Simulation summary

Q: What does rev-vdW-DF2 with spin-orbit coupling give for an 8-layer stack of H-MoTe2 in AbA BcB CaC AbA BcB CaC AbA BcB stacking (stacking order: bottom → top, anions: uppercase) (remark: not checked against measurements)?
A: The share of the valence band maximum on layer 6 from the bottom is 0.00 %, the share of the valence band maximum on layer 7 from the bottom is 2 %, the share of the valence band maximum on layer 8 from the bottom is 98 %, the conduction band minimum relative to the vacuum above (at 0.63 of the way from Γ to K) is -4.468 eV, the share of the conduction band minimum on layer 1 from the bottom is 29 % and the share of the conduction band minimum on layer 2 from the bottom is 40 %.